First-principles data

1. gaseous WCl5(NEt2), name: pentachloro(diethylamido)tungsten: ωB97X-D3(BJ) shortest W-Cl distance (center to ligand) 2.299 Å, longest W-Cl distance (center to ligand) 2.324 Å, W-N distance 1.914 Å, smallest Cl-W-Cl angle 89 degrees, largest Cl-W-Cl angle 178 degrees, smallest Cl-W-N angle 91 degrees